First-principles data

the Al<sub>2</sub>AgSrSi (010) surface (Imm2) (8.8-Å-thick slab) was studied in r²SCAN, where its surface formation energy equals 0.9 J/m².
Within vdW-DF3-opt2, the CoRhMgSi (110) surface (F-43m) (8.2-Å-thick slab) (remark: doubtful: it includes the strain energy of another functional's geometry) is found to have a surface formation energy of 1.6 J/m².
The (010) surface of Y3Sc2InN6 (Cmmm) (21.3 Å film) was studied in r²SCAN, where its surface formation energy equals 1.1 J/m².
the TcSrO<sub>3</sub> (100) surface (C2/m) (12.2-Å-thick slab) was studied in r²SCAN, where its surface formation energy equals 0.5 J/m².
Within HSE, the (10-10) surface of UHg2 (P6/mmm) (13.2 Å film) (remark: doubtful: it includes the strain energy of another functional's geometry) is found to have a surface formation energy of 0.9 J/m².
the InAuPt<sub>2</sub>La<sub>3</sub>Mg<sub>2</sub> (010) surface (Amm2) (19.7-Å-thick slab) was studied in HSE (remark: doubtful: it includes the strain energy of another functional's geometry), where its surface formation energy equals 1.1 J/m².
the CuRh (001) surface (I4<sub>1</sub>/amd) (11.1-Å-thick slab) was studied in GGA-PBEsol, where its surface formation energy equals 2.4 J/m².
the Al<sub>2</sub>NiTi (110) surface (P4/mmm) (10.0-Å-thick slab) was studied in HSE (remark: doubtful: it includes the strain energy of another functional's geometry), where its surface formation energy equals 2.0 J/m².